At the r2SCAN+U level, Na2MnF5 in P2_1/c, monoclinic shows an electrons per atom (filled shells, Mn 3d) of 4.8, a band centre from the valence band top (filled shells, Mn 3d) of -3.46 eV, an electrons per atom (filled shells, F 2p) of 5.7 and a band centre from the valence band top (filled shells, F 2p) of -3.48 eV.
At the r2SCAN+rVV10 level, As2Te3O11 in P-1 shows an elastic constant (C44) of 28.4 GPa, an elastic constant (C55) of 24.6 GPa, an elastic constant (C66) of 20.3 GPa, an elastic constant (C14) of 2.9 GPa, an elastic constant (C15) of -13.2 GPa and an elastic constant (C16) of -1.4 GPa.
According to r2SCAN, the Mössbauer signal from 193Ir nuclei in CaIrGaSn in Amm2, orthorhombic has a mean isomer shift against Ir metal of 0.35 mm/s.
According to r2SCAN, ZrGa in I41/amd has an interband ε2 (3 eV) of 11 and an interband ε2 (5 eV) of 10.
According to r2SCAN, LaCuMg2S4 in Cmcm, orthorhombic has an electrons per atom (filled shells, La 5d) of 1.8, an electrons per atom (filled shells, La 4f) of 0.2, a band centre from the valence band top (filled shells, La 4f) of -1.92 eV, an electrons per atom (filled shells, Cu 3d) of 9.7, a band centre from the valence band top (filled shells, Cu 3d) of -2.02 eV and an electrons per atom (filled shells, S 3p) of 5.1.
At the r2SCAN with spin–orbit coupling level, ZnAu2F8 in C2/m shows a valence spin splitting of 0.00 meV, a valence spin splitting coefficient α of 0.00 eV Å, a conduction spin splitting of 0.00 meV and a conduction spin splitting coefficient α of 0.00 eV Å.
At the r2SCAN+rVV10 level, AgAs2Br in P3m1, trigonal shows an electron mass (in the ab plane) of 0.25 m_e and an electron mass (along c) of 0.28 m_e.
At the r2SCAN level, ZnTeO4 in P2/c, monoclinic shows a bulk modulus of 148 GPa.
According to r2SCAN, Cu2Cr3TiSe8 in R-3m, rhombohedral has a bulk modulus of 80 GPa.
According to r2SCAN, KCrSe2 in R3m, rhombohedral has an electron effective mass of 0.52 m_e.
At the r2SCAN level, Cs4NaNp3O12 in Immm, orthorhombic shows an energy above hull of 11 meV/atom, a cohesive energy of 5.22 eV/atom, a density of 6.92 g/cm³ and a formation energy with spin-orbit coupling of -2.701 eV/atom.
According to r2SCAN, AgMg2Nb2O8 in P-1, triclinic has an electron effective mass of 24.00 m_e.
According to r2SCAN, LiAcTh2N4 in Cmcm has a mean Bader charge (Li) of 0.85 e, a mean Bader charge (Ac) of 2.00 e, a mean Bader charge (Th) of 2.35 e and a mean Bader charge (N) of -1.88 e.
According to r2SCAN, La2Ni4ZnAs3 in P-4m2, tetragonal has a mean interband ε2 from 800 to 2500 nm of 26.
At the r2SCAN level, Ca5Ge2As6 in Pbam, orthorhombic shows a nearest neighbours (Ge–As) of 2.43 Å and a nearest neighbours (Ca–As) of 2.93 Å.
At the r2SCAN level, ZrTa6Sn6 in P6/mmm, hexagonal shows a mean Bader basin volume (Zr) of 17.4 Å³, a mean Bader basin volume (Ta) of 17.5 Å³ and a mean Bader basin volume (Sn) of 24.6 Å³.
At the r2SCAN level, V6MnFe in P4/mmm shows a volume of 12.7 Å³/atom.
At the r2SCAN shifted to the HSE06 gap level, TlBi(CO3)2 in C2/c, monoclinic shows an onset of direct absorption at 1 per μm of 5.09 eV, a calculated onset above band gap of 0.02 eV, an onset of direct absorption at 10 per μm of 5.53 eV, a direct absorption at 589 nm of 0.00 per μm and an efficiency of an ideal solar cell 0.5 μm thick by direct absorption of 0.0 %.
At the r2SCAN level, Ta8Fe in I4/mmm, tetragonal shows a resistivity times mean free path along worst axis of 16.8 ×10⁻¹⁶ Ω m².
At the r2SCAN+U level, Sr2NiNbO6 in I4/m shows a states at the Fermi level per eV per atom of its element (Sr 4d) of 0.001, a states at the Fermi level per eV per atom of its element (Ni 3d) of 0.22, a states at the Fermi level per eV per atom of its element (Nb 4d) of 0.021 and a states at the Fermi level per eV per atom of its element (O 2p) of 0.11.
According to r2SCAN, TaVAl in Imma, orthorhombic has a shear modulus of 109 GPa, a Young's modulus of 270 GPa, a Poisson ratio of 0.24, a density of 9.29 g/cm³, a hydrostatic bulk modulus of 170 GPa and a universal anisotropy index of 0.21.
According to r2SCAN, Sc3Hf in Imm2, orthorhombic has an electrons per atom (filled shells, Sc 3d) of 1.8, a band centre from the Fermi level (filled shells, Sc 3d) of -0.96 eV, an electrons per atom (filled shells, Hf 5d) of 3.2 and a band centre from the Fermi level (filled shells, Hf 5d) of -1.06 eV.
According to r2SCAN+rVV10, Cs4TeS in P4/mmm has a formation energy of -1.23 eV/atom.
According to r2SCAN+rVV10, BaZnMnSe3 in Cmcm, orthorhombic has a bulk over shear modulus of 1.97, a longitudinal sound speed of 3.77 km/s, a transverse sound speed of 2.08 km/s, a mean sound speed of 2.32 km/s, a Debye temperature of 237 K and a minimum lattice thermal conductivity of 0.52 W/(m K).
According to HSE06, C14H13AgN2O10 in P-1, triclinic has a calculated band gap of 3.56 eV.
According to r2SCAN+U, MnAlIrO6 in P-31c, trigonal has an elastic constant (C11) of 352 GPa, an elastic constant (C12) of 107 GPa, an elastic constant (C13) of 91.4 GPa, an elastic constant (C33) of 226 GPa, an elastic constant (C44) of 108 GPa and an elastic constant (C15) of -33.8 GPa.
At the r2SCAN level, BaCdP2O7 in P-1, triclinic shows a gap slope with pressure of 71.9 meV/GPa, a calculated gap slope with log volume of -5.15 eV, a calculated least direct gap slope with log volume of -6.05 eV and a hydrostatic bulk modulus of 71.7 GPa.
At the r2SCAN+rVV10 level, Hf2VTe6 in C2/m, monoclinic shows a sizes of spin moments (with spin-orbit coupling, V) of 1.86 μB.
At the r2SCAN level, Ra2AgF8 in Immm, orthorhombic shows a magnetic moment of 0.00 μB/atom.
At the r2SCAN level, YRhAs in P2_1/m, monoclinic shows an electrons per atom (filled shells, As 4p) of 3.6 and a band centre from the Fermi level (filled shells, As 4p) of -3.84 eV.
At the r2SCAN level, ScPdZnGa in F-43m, cubic shows a unscreened plasma energy of free electrons of 4.40 eV, a lowest plasmon of 14.21 eV, a plasmonic quality −ε1/ε2 at 633 nm of 0.13, a sunlight absorbed by an opaque piece of 49 %, a daylight through a 10 nm film of 34 % and a mean interband ε2 from 800 to 2500 nm of 18.
At the r2SCAN level, Y2TiPt9 in P4/mmm, tetragonal shows a field gradient Vzz (Y) of 0.66 ×10²¹ V/m², a field gradient's asymmetry (Y) of 0.00, a field gradient Vzz (Ti) of -1.10 ×10²¹ V/m², a field gradient's asymmetry (Ti) of 0.00, a quadrupole coupling size (Ti) of 6.55 MHz and a highest NQR line (Ti) of 1.40 MHz.